r2SCAN+rVV10//rev-vdW-DF2 predicts that SiH3SiH2* on Si-precovered Mo(321), 5.4 Si nm⁻² (lateral cell area: 1.11 nm²) (remark: the same calculation in rev-vdW-DF2 missed its lab check on clean surfaces; a bond is so stretched that an adsorbate may be little more than its pieces; an adsorbate has partly split; an adsorbed state may be short-lived; the clean surface was searched harder than the layer) has a ΔΔE_ads vs. clean surface (positive = weaker binding) of 0.66 eV. rev-vdW-DF2 gives the reaction Ru(CH2CHCHCH2)(PhEt)* → Ru(CH2CHCHCH2)* + PhEt* on Ru(10-15) precovered with 5.9 NH per nm² (1.69 nm² cell, PhEt: ethylbenzene) (remark: this method missed its lab check on clean surfaces' barriers; the layer rearranges into a higher form than its reference, and a lower one may exist; the barrier may be far too high, as the path may not begin at the reactant's lowest pose; the search may have missed a lower arrangement of the layer) an E_a from the adsorbed reactant of 0.96 eV. r²SCAN predicts that an O atom (bonded to 2 In and 2 Zn; 2.56 Å from the defect) at an O vacancy holding one H (charge +1; as H on metal; the missing O was bonded to 4 In; nearest metals In at 2.1 Å, In at 2.2 Å, In at 2.4 Å, In at 2.8 Å and Zn at 3.7 Å) in non-crystalline In-Zn oxide of metal composition In:Zn = 2:1 (remark: such values missed their lab check; a learned potential made the glass; the structure isn't a minimum in HSE06) has a C_Q(¹⁷O) of 3.14 MHz and an asymmetry parameter η of the electric field gradient tensor of 0.64. rev-vdW-DF2 predicts that an ordered monolayer of C6H6O (R-OH → RO* + ½ H2, R = phenyl) on bare Cu(100) (3.94 molecules per nm², 2 per cell) (remark: this kind of calculation missed its lab check; such changes were mostly too negative) has a change in work function after coating (Δφ) of -0.55 eV.